Calculated properties

| compound | case | method | remark | NQCC C_Q for ¹⁷O [MHz] | EFG asymmetry parameter η |
|---|---|---|---|---|---|
| amorphous InGaZnO4 (cooled at 3 K/ps) | O atom (neighbours Zn at 1.96 Å (which has 4 O), In at 2.04 Å (6 O), In at 2.09 Å (6 O); 2.54 Å from the defect) at interstitial H (charge -1; as H on metal; nearest metals Ga at 1.7 Å, Zn at 1.8 Å, Ga at 2.5 Å, In at 2.9 Å and In at 3.2 Å) | r2SCAN meta-GGA | such values missed their lab check; a learned potential made the glass; usually not the lowest form at this charge | 4.41 | 0.31 |